Relaxed structures from a DFT study of these cases:
- tetrakis(dimethylamido)hafnium adsorbed on a full inhibitor layer of phenylphosphonic acid (bound by PhPO3H2 + OH* → PC6H5O3* + H* + H2O; 3.3 per nm²) on amorphous HfO2 with 6.7 OH per nm²
- the reaction [C6H5O3P]H* + Hf(NMe2)4 → [C6H5O3P]Hf(NMe2)3* + HNMe2 (Hf(NMe2)4 = tetrakis(dimethylamido)hafnium) at a full inhibitor layer of phenylphosphonic acid (bound by PhPO3H2 + OH* → PC6H5O3* + H* + H2O; 3.3 per nm²) on amorphous HfO2 with 6.7 OH per nm²
- the reaction Hf(NMe2)4 → HfC8H24N4(H)* (in which the surface's O-H bond parts, with what it took from the surface in brackets; Hf(NMe2)4 = tetrakis(dimethylamido)hafnium) at a full inhibitor layer of phenylphosphonic acid (bound by PhPO3H2 + OH* → PC6H5O3* + H* + H2O; 3.3 per nm²) on amorphous HfO2 with 6.7 OH per nm²
- the reaction O-H* + Hf(NMe2)4 → O-Hf(NMe2)3* + HNMe2 (Hf(NMe2)4 = tetrakis(dimethylamido)hafnium) at a full inhibitor layer of phenylphosphonic acid (bound by PhPO3H2 + OH* → PC6H5O3* + H* + H2O; 3.3 per nm²) on amorphous HfO2 with 6.7 OH per nm²
- tetrakis(dimethylamido)hafnium adsorbed on a full inhibitor layer of phenylphosphonic acid (bound by PhPO3H2 + OH* → PC6H5O3* + H* + H2O; 3.3 per nm²), less one molecule per cell, on amorphous HfO2 with 6.7 OH per nm²
- the reaction Hf(NMe2)4 → HfC8H24N4(H)* (in which the surface's O-H bond parts, with what it took from the surface in brackets; Hf(NMe2)4 = tetrakis(dimethylamido)hafnium) at a full inhibitor layer of phenylphosphonic acid (bound by PhPO3H2 + OH* → PC6H5O3* + H* + H2O; 3.3 per nm²), less one molecule per cell, on amorphous HfO2 with 6.7 OH per nm²
- the reaction O-H* + Hf(NMe2)4 → O-Hf(NMe2)3* + HNMe2 (Hf(NMe2)4 = tetrakis(dimethylamido)hafnium) at a full inhibitor layer of phenylphosphonic acid (bound by PhPO3H2 + OH* → PC6H5O3* + H* + H2O; 3.3 per nm²), less one molecule per cell, on amorphous HfO2 with 6.7 OH per nm²
- the reaction [C6H5O3P]H* + Hf(NMe2)4 → [C6H5O3P]Hf(NMe2)3* + HNMe2 (Hf(NMe2)4 = tetrakis(dimethylamido)hafnium) at a full inhibitor layer of phenylphosphonic acid (bound by PhPO3H2 + OH* → PC6H5O3* + H* + H2O; 3.3 per nm²), less one molecule per cell, on amorphous HfO2 with 6.7 OH per nm²

They can include metastable forms and reference structures, such as a clean host or a free molecule. Learned potentials proposed many of the starting structures, and made any amorphous part.

A slab (C32H58Hf29N4O71P4), relaxed in r2SCAN+rVV10 with the first 49 atoms held:
198
Lattice="11.0452 0 0 -0.3012 10.8186 0 0 0 35" pbc="T T F"
H 3.936 6.808 6
O 4.147 7.473 6.655
H 0.503 1.544 7.021
H 2.618 3.776 7.005
O 1.034 0.885 7.479
O 1.971 3.436 7.627
H 6.892 8.544 7.691
O 1.544 9.102 7.869
O 9.528 8.735 8.066
Hf 3.057 7.979 8.209
H 4.377 10.627 8.22
O 2.018 6.307 8.3
O 4.565 9.685 8.311
O 6.901 8.257 8.61
Hf -0.088 9.996 8.559
O 10.165 4.413 8.75
Hf 2.333 1.742 8.914
O 4.261 1.958 8.916
Hf 1.026 4.792 8.981
H 6.879 6.044 8.958
O 9.872 0.572 9.287
O 6.962 5.309 9.578
O 7.571 2.533 9.751
Hf 8.725 8.243 9.782
O 1.72 0.124 9.932
Hf 5.617 9.168 10.042
O 1.548 3.061 10.13
Hf 8.717 4.309 10.109
O 3.958 7.954 10.117
Hf 5.618 2.347 10.356
O 9.403 6.454 10.389
O 10.53 9.066 10.431
O 5.564 0.263 10.567
Hf 8.797 1.012 10.78
O 7.66 9.826 10.836
O 0.983 5.385 10.872
O 5.046 4.194 10.951
O 6.887 7.56 10.973
O 9.74 2.813 11.216
Hf 6.206 5.764 11.69
O 1.466 8.172 11.661
Hf 0.733 10.249 11.7
Hf -0.152 6.857 11.828
Hf 0.517 3.438 11.92
O 7.726 4.499 11.956
O 4.279 2.079 12.061
O 6.846 1.814 12.203
Hf 3.387 7.977 12.179
O 5.192 9.052 12.168
O 10.034 0.163 12.226
O 1.042 1.481 12.331
O 4.161 6.122 12.348
O 2.85 10.199 12.542
O 10.271 5.019 12.629
Hf 5.227 0.319 12.665
O 9.366 8.088 12.736
Hf 3.987 3.936 12.847
Hf 7.331 8.734 12.776
O 2.058 4.001 13.223
Hf 7.576 3.14 13.53
O 6.712 6.917 13.464
O 6.726 10.508 13.585
O 5.802 4.381 13.654
O 0.49 9.829 13.714
O 0.367 6.812 13.917
Hf 10.859 1.046 13.963
O 8.943 1.769 14.101
O 0.017 3.136 14.172
O 3.033 8.145 14.218
O 4.483 0.174 14.61
H 5.728 4.843 14.554
O 8.191 4.812 14.638
Hf 10.164 5.05 14.648
Hf 10.039 8.531 14.645
Hf 2.354 10.108 14.614
O 3.911 2.787 14.755
O 7.934 8.728 14.851
O 1.761 1.122 14.955
O 6.64 2.024 14.97
O 3.342 5.287 15.08
Hf 1.939 3.177 15.231
Hf 2.024 6.753 15.247
Hf 8.016 0.327 15.271
O 9.666 10.48 15.276
Hf 7.432 6.669 15.365
O 9.485 6.787 15.602
O 0.828 5.031 15.906
O 0.776 8.47 15.876
Hf 5.01 1.605 15.958
O 5.864 5.605 15.979
O 6.449 0.051 16.573
O 0.425 2.409 16.678
O 2.796 9.827 16.697
O 9.581 4.067 16.761
H 0.553 4.922 16.825
H 0.907 8.644 16.812
O 9.015 1.597 16.936
H 0.136 10.511 16.918
Hf 4.167 5.517 17.011
O 2.941 3.732 17.106
O 2.64 6.784 17.106
P 10.06 2.674 17.212
O 7.343 7.608 17.293
H 6.115 10.24 17.335
O 5.912 2.692 17.495
O 3.734 1.174 17.702
H 3.069 3.036 17.763
H 7.99 4.184 17.792
H 9.035 10.02 17.988
C 0.093 10.449 17.994
P 2.87 10.604 17.991
O 5.018 7.105 18.171
P 6.326 7.831 18.405
O 7.41 4.357 18.575
H 0.994 6.901 18.604
C 9.909 10.205 18.597
P 6.039 3.597 18.683
O 6.042 9.319 18.67
H 1.301 3.523 18.814
O 4.888 4.569 18.816
C 1.241 10.637 18.76
H 4.701 9.607 18.89
C 10.335 2.781 19.01
H 8.842 6.432 19.116
O 3.677 9.862 19.096
H 6.489 0.78 19.289
H 8.442 1.984 19.534
C 0.513 3.244 19.506
H -0.132 7.96 19.508
H 3.055 6.199 19.583
C 0.608 7.165 19.593
C 9.358 2.4 19.919
H 2.229 8.344 19.944
H 0.15 6.285 20.043
C 8.261 6.559 20.021
C 7.044 7.229 19.954
C 9.798 10.239 19.975
C 1.114 10.728 20.149
C 6.349 1.309 20.224
C 6.077 2.677 20.22
H 8.827 10.095 20.432
N 1.738 7.603 20.457
C 2.703 6.479 20.572
H 2.284 0.146 20.751
C -0.125 10.537 20.754
C 0.74 3.307 20.877
H 2.201 5.638 21.044
C 6.295 7.381 21.125
H 5.367 7.939 21.076
H 1.717 3.605 21.242
H 9.599 5.407 21.245
C 8.688 5.996 21.222
H 3.56 6.764 21.178
C 9.558 2.503 21.29
C 6.473 0.629 21.429
C 5.876 3.348 21.427
H 5.652 4.409 21.417
H 6.395 10.385 21.416
C 10.781 2.95 21.774
H 3.868 10.444 21.758
H -0.24 10.72 21.819
H 8.769 2.207 21.971
H 3.659 8.716 22.019
H 8.81 8.873 22.063
C 6.717 6.824 22.324
C 7.913 6.112 22.369
Hf 1.066 8.438 22.503
C 3.599 9.697 22.511
C 6.298 1.307 22.633
C 5.984 2.662 22.631
H 10.959 3.002 22.843
H 2.617 1.194 23.034
H 0.081 5.823 23.019
C 9.024 9.189 23.082
N 2.273 9.91 23.058
H 6.115 6.941 23.22
H 8.854 10.275 23.157
H 1.522 4.836 23.282
H 8.241 5.65 23.294
H 4.372 9.704 23.293
N 10.369 8.823 23.474
H 6.401 0.777 23.574
H 5.84 3.19 23.567
C 0.975 5.718 23.645
N 1.796 6.911 23.597
C 2.426 0.361 23.726
H 8.285 8.695 23.725
H 3.641 5.963 23.99
H 1.413 0.465 24.117
C 2.997 6.766 24.382
H 3.572 7.693 24.383
H 3.135 0.461 24.56
H 0.633 5.5 24.669
C 10.504 8.852 24.924
H 0.483 8.625 25.232
H 10.247 9.843 25.326
H 2.766 6.511 25.428
H 9.837 8.12 25.404

A slab (C32H58Hf29N4O71P4), relaxed in r2SCAN+rVV10 with the first 49 atoms held:
198
Lattice="11.0452 0 0 -0.3012 10.8186 0 0 0 35" pbc="T T F"
H 3.936 6.808 6
O 4.147 7.473 6.655
H 0.503 1.544 7.021
H 2.618 3.776 7.005
O 1.034 0.885 7.479
O 1.971 3.436 7.627
H 6.892 8.544 7.691
O 1.544 9.102 7.869
O 9.528 8.735 8.066
Hf 3.057 7.979 8.209
H 4.377 10.627 8.22
O 2.018 6.307 8.3
O 4.565 9.685 8.311
O 6.901 8.257 8.61
Hf -0.088 9.996 8.559
O 10.165 4.413 8.75
Hf 2.333 1.742 8.914
O 4.261 1.958 8.916
Hf 1.026 4.792 8.981
H 6.879 6.044 8.958
O 9.872 0.572 9.287
O 6.962 5.309 9.578
O 7.571 2.533 9.751
Hf 8.725 8.243 9.782
O 1.72 0.124 9.932
Hf 5.617 9.168 10.042
O 1.548 3.061 10.13
Hf 8.717 4.309 10.109
O 3.958 7.954 10.117
Hf 5.618 2.347 10.356
O 9.403 6.454 10.389
O 10.53 9.066 10.431
O 5.564 0.263 10.567
Hf 8.797 1.012 10.78
O 7.66 9.826 10.836
O 0.983 5.385 10.872
O 5.046 4.194 10.951
O 6.887 7.56 10.973
O 9.74 2.813 11.216
Hf 6.206 5.764 11.69
O 1.466 8.172 11.661
Hf 0.733 10.249 11.7
Hf -0.152 6.857 11.828
Hf 0.517 3.438 11.92
O 7.726 4.499 11.956
O 4.279 2.079 12.061
O 6.846 1.814 12.203
Hf 3.387 7.977 12.179
O 5.192 9.052 12.168
O 10.035 0.162 12.225
O 1.042 1.48 12.332
O 4.16 6.121 12.348
O 2.85 10.198 12.544
O 10.273 5.018 12.63
Hf 5.226 0.318 12.666
O 9.366 8.088 12.738
Hf 3.987 3.936 12.849
Hf 7.33 8.733 12.777
O 2.056 3.999 13.223
Hf 7.575 3.14 13.529
O 6.711 6.917 13.464
O 6.725 10.506 13.587
O 5.802 4.378 13.654
O 0.49 9.829 13.713
O 0.37 6.813 13.916
Hf 10.859 1.044 13.963
O 8.943 1.768 14.097
O 0.017 3.134 14.175
O 3.039 8.146 14.218
O 4.482 0.174 14.612
H 5.731 4.842 14.556
O 8.192 4.814 14.633
Hf 10.041 8.532 14.645
Hf 2.353 10.107 14.618
Hf 10.164 5.049 14.651
O 3.909 2.784 14.757
O 7.934 8.725 14.855
O 1.756 1.12 14.962
O 6.642 2.023 14.97
O 3.342 5.279 15.074
Hf 1.936 3.175 15.233
Hf 2.029 6.751 15.239
Hf 8.016 0.33 15.273
O 9.667 10.479 15.276
Hf 7.437 6.665 15.364
O 9.49 6.786 15.601
O 0.831 5.033 15.907
O 0.785 8.473 15.87
Hf 5.012 1.607 15.959
O 5.865 5.599 15.974
O 6.45 0.06 16.582
O 0.418 2.414 16.689
O 9.574 4.072 16.749
O 2.796 9.835 16.702
H 0.567 4.925 16.829
H 0.917 8.66 16.803
O 9.006 1.599 16.924
H 0.164 10.523 16.926
Hf 4.168 5.507 17.006
O 2.931 3.731 17.109
O 2.653 6.785 17.096
P 10.046 2.678 17.206
O 7.372 7.573 17.308
H 6.122 10.234 17.332
O 5.898 2.739 17.477
O 3.757 1.174 17.71
H 3.049 3.038 17.772
H 7.963 4.2 17.826
H 9.061 10.02 17.992
C 0.116 10.461 18.003
P 2.886 10.607 17.998
O 5.032 7.102 18.147
P 6.343 7.816 18.405
H 0.988 6.95 18.506
O 7.394 4.359 18.619
C 9.934 10.212 18.602
P 6.015 3.606 18.694
O 6.072 9.303 18.664
H 1.23 3.608 18.826
O 4.868 4.582 18.836
C 1.263 10.656 18.773
H 4.695 9.6 18.891
C 10.292 2.791 19.007
H 8.85 6.447 19.148
O 3.688 9.853 19.097
H 6.375 0.769 19.215
H 10.724 7.775 19.412
H 8.416 1.934 19.517
C 0.446 3.302 19.513
H 3.278 6.889 19.5
C 0.517 7.086 19.484
C 9.318 2.378 19.908
H 0.175 6.12 19.854
C 7.031 7.209 19.968
H 1.835 8.525 20.044
C 9.822 10.248 19.981
C 8.265 6.569 20.051
C 6.222 1.266 20.165
C 6.019 2.643 20.206
C 1.135 10.751 20.163
C 2.732 6.767 20.435
N 1.524 7.63 20.432
H 8.851 10.101 20.436
H 2.431 5.728 20.565
H 2.312 0.143 20.767
C -0.107 10.56 20.76
C 0.659 3.382 20.885
C 6.265 7.344 21.129
H 5.321 7.875 21.073
C 6.252 0.529 21.343
C 9.506 2.485 21.28
H 1.614 3.733 21.259
H 9.639 5.482 21.303
C 8.704 6.032 21.26
H 3.394 7.059 21.251
H 6.12 10.277 21.287
C 5.819 3.28 21.433
H 5.653 4.351 21.46
C 10.71 2.976 21.772
H -0.23 10.725 21.824
H 8.722 2.159 21.955
H 8.691 8.849 22.087
C 6.692 6.799 22.333
C 7.909 6.126 22.395
C 6.071 1.167 22.566
C 5.846 2.542 22.609
Hf 0.902 8.088 22.559
H 10.884 3.022 22.843
H 3.326 0.427 22.913
H 3.033 5.713 22.876
H 4.553 9.266 22.891
H 8.853 10.351 23.029
C 8.96 9.255 23.06
H 6.081 6.897 23.225
N 2.458 9.225 23.152
H 1.611 0.177 23.27
H 8.234 5.671 23.324
H 3.884 7.682 23.305
H 1.989 4.402 23.412
N 10.297 8.855 23.435
H 6.101 0.596 23.488
N 1.099 6.311 23.512
C 3.787 8.753 23.486
C 2.317 10.633 23.486
H 5.701 3.04 23.562
C 2.265 5.447 23.601
H 8.226 8.872 23.781
H 10.801 4.812 24.151
C 0.075 5.825 24.429
H 10.244 6.471 24.409
H 4.016 8.928 24.548
H 2.714 5.49 24.604
H 2.516 10.81 24.554
C 10.577 9.183 24.826
H 10.484 10.262 25.015
H 0.549 8.887 25.11
H 0.456 5.78 25.459
H 9.885 8.663 25.503

A slab (C24H34Hf28O71P4), relaxed in r2SCAN+rVV10 with the first 49 atoms held:
161
Lattice="11.0452 0 0 -0.3012 10.8186 0 0 0 32.5" pbc="T T F"
H 3.936 6.808 6
O 4.147 7.473 6.655
H 0.503 1.544 7.021
H 2.618 3.776 7.005
O 1.034 0.885 7.479
O 1.971 3.436 7.627
H 6.892 8.544 7.691
O 1.544 9.102 7.869
O 9.528 8.735 8.066
Hf 3.057 7.979 8.209
H 4.377 10.627 8.22
O 2.018 6.307 8.3
O 4.565 9.685 8.312
O 6.901 8.257 8.61
Hf -0.088 9.996 8.559
O 10.165 4.413 8.75
Hf 2.333 1.742 8.914
O 4.261 1.958 8.916
Hf 1.026 4.792 8.981
H 6.879 6.044 8.958
O 9.872 0.572 9.287
O 6.962 5.309 9.578
O 7.571 2.533 9.751
Hf 8.725 8.243 9.782
O 1.72 0.124 9.932
Hf 5.617 9.168 10.042
O 1.548 3.061 10.13
Hf 8.717 4.309 10.109
O 3.958 7.954 10.117
Hf 5.618 2.347 10.356
O 9.403 6.454 10.389
O 10.53 9.066 10.431
O 5.564 0.263 10.567
Hf 8.797 1.012 10.78
O 7.66 9.826 10.836
O 0.983 5.385 10.872
O 5.046 4.194 10.951
O 6.887 7.56 10.973
O 9.74 2.813 11.216
Hf 6.206 5.764 11.69
O 1.466 8.172 11.661
Hf 0.733 10.249 11.7
Hf -0.152 6.857 11.828
Hf 0.517 3.438 11.92
O 7.726 4.499 11.956
O 4.279 2.079 12.061
O 6.846 1.814 12.203
Hf 3.387 7.977 12.179
O 5.192 9.052 12.168
O 10.052 0.163 12.217
O 1.051 1.487 12.33
O 4.151 6.126 12.356
O 2.865 10.205 12.534
O 10.278 5.024 12.634
Hf 5.254 0.323 12.666
O 9.368 8.089 12.732
Hf 3.979 3.92 12.826
Hf 7.328 8.729 12.782
O 2.059 4.032 13.241
Hf 7.574 3.142 13.524
O 6.697 6.913 13.458
O 5.789 4.386 13.625
O 6.737 10.509 13.586
O 0.507 9.835 13.736
O 0.394 6.821 13.915
Hf 10.867 1.052 13.966
O 8.952 1.782 14.072
O 0.031 3.141 14.182
O 2.978 8.166 14.233
H 5.721 4.825 14.541
O 4.49 0.254 14.599
O 8.181 4.8 14.622
Hf 2.387 10.188 14.594
Hf 10.152 5.027 14.658
Hf 10.014 8.547 14.651
O 3.91 2.871 14.771
O 7.918 8.704 14.858
O 1.768 1.161 14.95
O 6.648 2.053 14.967
O 3.254 5.392 15.215
Hf 8.012 0.372 15.285
Hf 1.933 3.219 15.268
Hf 1.927 6.846 15.272
O 9.651 10.486 15.252
Hf 7.437 6.641 15.355
O 9.47 6.767 15.549
Hf 5.011 1.677 15.992
O 0.801 5.078 15.953
O 5.862 5.522 15.954
O 0.627 8.382 15.998
O 6.42 0.088 16.545
O 2.781 9.724 16.649
O 0.438 2.436 16.695
O 9.569 4.044 16.697
H 0.45 4.972 16.848
O 9.03 1.575 16.885
H 0.617 8.721 16.902
Hf 4.235 5.504 17.035
O 2.98 3.745 17.136
H 0.104 10.75 17.074
P 10.053 2.666 17.203
O 2.582 6.831 17.273
O 7.393 7.447 17.3
H 6.144 10.253 17.297
O 5.938 2.719 17.509
O 3.661 1.116 17.579
H 8.107 4.207 17.742
H 2.828 7.653 17.717
H 2.934 3.133 17.881
O 4.979 7.216 17.989
P 2.897 10.525 17.951
C 0.125 10.427 18.108
H 9.063 10.033 18.152
P 6.349 7.801 18.352
O 7.528 4.372 18.532
O 6.199 9.313 18.543
P 6.159 3.634 18.686
C 9.986 10.035 18.718
H 0.855 4.167 18.841
O 5.035 4.653 18.791
H 4.843 9.645 18.766
C 1.329 10.405 18.819
C 10.242 2.787 18.991
O 3.832 9.846 18.972
H 6.316 0.81 19.211
H 8.838 6.568 19.318
H 8.682 1.413 19.469
C 0.199 3.614 19.509
C 9.444 2.066 19.87
C 6.89 7.201 19.955
C 9.979 9.678 20.061
C 6.245 1.317 20.164
C 6.176 2.709 20.205
C 8.172 6.698 20.162
C 1.308 10.072 20.178
H 9.05 9.376 20.532
H 2.235 10.058 20.738
C 0.113 9.726 20.795
C 0.395 3.712 20.879
H 5.029 7.753 20.884
C 6.029 7.363 21.045
C 9.632 2.166 21.243
C 6.239 0.585 21.344
H 1.184 4.345 21.269
H 5.997 10.321 21.298
C 6.093 3.37 21.431
C 8.591 6.358 21.444
H 6.03 4.452 21.461
H 9.583 5.949 21.591
C 10.63 2.987 21.749
H 0.107 9.468 21.848
H 8.998 1.595 21.911
C 6.451 7.032 22.326
C 7.735 6.529 22.525
C 6.163 1.245 22.565
C 6.089 2.635 22.608
H 10.789 3.052 22.819
H 5.78 7.165 23.167
H 6.158 0.675 23.487
H 8.064 6.263 23.523
H 6.027 3.146 23.561

A slab (C32H58Hf29N4O71P4), relaxed in r2SCAN+rVV10 with the first 49 atoms held:
198
Lattice="11.0452 0 0 -0.3012 10.8186 0 0 0 35" pbc="T T F"
H 3.936 6.808 6
O 4.147 7.473 6.655
H 0.503 1.544 7.021
H 2.618 3.776 7.005
O 1.034 0.885 7.479
O 1.971 3.436 7.627
H 6.892 8.544 7.691
O 1.544 9.102 7.869
O 9.528 8.735 8.066
Hf 3.057 7.979 8.209
H 4.377 10.627 8.22
O 2.018 6.307 8.3
O 4.565 9.685 8.311
O 6.901 8.257 8.61
Hf -0.088 9.996 8.559
O 10.165 4.413 8.75
Hf 2.333 1.742 8.914
O 4.261 1.958 8.916
Hf 1.026 4.792 8.981
H 6.879 6.044 8.958
O 9.872 0.572 9.287
O 6.962 5.309 9.578
O 7.571 2.533 9.751
Hf 8.725 8.243 9.782
O 1.72 0.124 9.932
Hf 5.617 9.168 10.042
O 1.548 3.061 10.13
Hf 8.717 4.309 10.109
O 3.958 7.954 10.117
Hf 5.618 2.347 10.356
O 9.403 6.454 10.389
O 10.53 9.066 10.431
O 5.564 0.263 10.567
Hf 8.797 1.012 10.78
O 7.66 9.826 10.836
O 0.983 5.385 10.872
O 5.046 4.194 10.951
O 6.887 7.56 10.973
O 9.74 2.813 11.216
Hf 6.206 5.764 11.69
O 1.466 8.172 11.661
Hf 0.733 10.249 11.7
Hf -0.152 6.857 11.828
Hf 0.517 3.438 11.92
O 7.726 4.499 11.956
O 4.279 2.079 12.061
O 6.846 1.814 12.203
Hf 3.387 7.977 12.179
O 5.192 9.052 12.168
O 10.041 0.164 12.22
O 1.05 1.487 12.342
O 4.142 6.121 12.349
O 10.282 5.017 12.616
O 2.836 10.194 12.591
Hf 5.216 0.315 12.679
O 9.373 8.095 12.746
Hf 3.982 3.924 12.848
Hf 7.323 8.729 12.789
O 2.053 4.029 13.254
Hf 7.548 3.136 13.538
O 6.692 6.918 13.463
O 5.788 4.381 13.64
O 6.712 10.506 13.605
O 0.491 9.835 13.714
O 0.414 6.811 13.884
Hf 10.845 1.044 13.964
O 8.927 1.78 14.088
O 0.025 3.126 14.19
O 3.053 8.141 14.218
O 4.458 0.154 14.631
H 5.746 4.818 14.568
O 8.214 4.823 14.583
Hf 10.184 5.045 14.634
Hf 10.038 8.575 14.647
Hf 2.348 10.089 14.679
O 3.895 2.783 14.77
O 7.93 8.707 14.857
O 1.724 1.095 15.012
O 6.601 2.044 14.996
O 3.372 5.354 15.122
Hf 2.008 6.762 15.167
Hf 7.985 0.362 15.29
Hf 1.939 3.161 15.258
O 9.636 10.502 15.268
Hf 7.485 6.644 15.352
O 9.536 6.8 15.545
O 0.856 8.555 15.838
O 0.866 5.08 15.899
O 5.937 5.458 15.946
Hf 4.968 1.555 16.016
O 6.44 0.072 16.587
O 9.588 4.18 16.647
O 0.455 2.58 16.741
H 0.553 4.983 16.807
H 0.823 8.7 16.798
O 3.186 9.442 16.846
O 9.044 1.724 16.902
Hf 4.29 5.511 16.984
O 2.993 3.772 17.105
O 2.664 6.869 17.127
P 10.052 2.822 17.198
O 7.451 7.35 17.296
H 2.972 7.8 17.275
H 6.147 10.208 17.357
O 3.471 0.953 17.525
H 7.934 4.158 17.543
H 0.452 0.832 17.628
O 5.743 2.579 17.62
H 2.886 3.208 17.878
O 5.047 7.221 17.9
P 2.865 10.355 18.045
C 0.022 10.705 18.129
H 8.928 10.795 18.216
P 6.403 7.823 18.318
O 7.499 4.191 18.425
C 1.149 9.957 18.431
C 9.806 10.208 18.44
O 6.348 9.313 18.5
P 6.092 3.575 18.688
H 0.778 4.536 18.728
O 5.03 4.654 18.789
C 10.257 3.059 18.984
C 0.988 8.679 18.998
C 9.663 8.968 19.033
H 8.638 6.13 19.17
H 1.848 8.055 19.186
H 6.493 0.793 19.344
C 10.776 8.181 19.286
H 8.676 8.631 19.296
C 0.16 3.985 19.433
O 3.506 10.054 19.421
H 3.603 1.849 19.467
H 8.797 1.629 19.59
H 3.637 7.336 19.572
H 10.675 7.197 19.731
C 9.521 2.355 19.928
C 6.93 7.176 19.927
H 1.944 2.034 20.051
C 8.091 6.416 20.057
H 2.427 6.2 20.205
C 6.476 1.364 20.266
C 2.996 2.179 20.303
C 6.243 2.743 20.254
H 3.165 3.249 20.472
C 3.318 6.799 20.461
H 4.12 6.09 20.698
C 0.372 4.182 20.79
H 5.385 8.202 21.015
H 1.123 4.889 21.122
C 6.272 7.583 21.09
H 0.744 0.845 21.202
H 10.064 10.639 21.241
C 9.709 2.571 21.287
C 8.571 6.064 21.31
C 6.189 3.461 21.448
H 5.999 4.529 21.431
H 9.484 5.496 21.384
C 6.696 0.715 21.475
N 3.351 1.391 21.494
H 4.369 1.382 21.536
Hf 2.726 9.736 21.468
H 6.606 10.469 21.468
N 3.069 7.704 21.564
C 10.669 3.471 21.722
C 0.244 0.067 21.779
N 0.775 9.722 21.947
H 9.119 2.015 22.002
H 10.145 8.447 21.974
C 6.73 7.197 22.344
C 7.889 6.44 22.457
C 0.017 8.645 22.545
H 0.598 7.725 22.579
H 10.996 0.504 22.749
C 6.662 1.437 22.667
C 2.904 2.076 22.72
C 6.395 2.803 22.655
H 3.181 3.136 22.69
H 2.232 6.154 22.734
H 1.821 2.005 22.81
H 10.826 3.634 22.784
C 3.014 6.929 22.789
H 3.963 6.399 22.966
H 5.379 9.467 23.052
H 6.193 7.499 23.233
H 8.265 6.155 23.435
N 3.364 9.937 23.423
H 6.847 0.934 23.608
H 3.366 1.603 23.582
H 6.36 3.361 23.584
H 10.754 8.898 23.572
H 2.796 7.558 23.65
C 4.685 9.592 23.884
H 1.505 10.46 24.258
H 4.683 8.653 24.463
C 2.501 10.147 24.567
H 5.099 10.365 24.551
H 3.209 0.095 25.247
H 2.396 9.229 25.171
